Simulation summary

Within r2SCAN, Cu2NiGeSe4 in C2 is found to have a net magnetization of 0.00 Bohr magnetons per atom.